DFT results

When CrTiNbO₆ (space group P312, no. 149) is calculated with r2SCANh, the calculated lowest direct bandgap is 2.96 eV, the density is 5.17 g/cm³ and the formation energy with respect to competing phases is 44 meV per atom.
When Sc₅O₆ (space group C2/m, no. 12) is calculated with linear response in r2SCAN, the electron-phonon coupling constant is 0.60.
When Rb₂InGaTe₄ (space group I-42m, no. 121) is calculated with r2SCAN+rVV10, the magnetic moment is 0.0 Bohr magnetons per atom.
We ran HSE06 hybrid DFT on LiLuMo₂O₈ (space group I-4, no. 82) and found that its calculated lowest direct bandgap is 4.62 eV, its density is 5.82 g/cm³ and its formation energy with respect to competing phases is 72 meV per atom. When LiLuMo2O8 (scheelite-type, I41/a) is measured, the band gap is 3.58 eV.